First-principles data

With r2SCAN, we obtain for the N_i-Ge_Ga associate in GaN (in its lowest form at each charge) (remark: the pair may not be bound; not checked against measurements) a lowest principal value of the defect elastic dipole, q = +2, Fermi energy at the valence-band maximum (expansion positive) of 12.0 eV, a median eigenvalue of P_ij for q = +2 and E_F = E_v (positive = lattice expansion) of 15.2 eV and a largest elastic dipole eigenvalue at charge +2, Fermi energy at the valence-band maximum (positive if the lattice expands) of 22.6 eV.